With LDA+U, we obtain for stannite Cu2CdSnS4 [I-42m] a V/N of 20 Å^3/atom.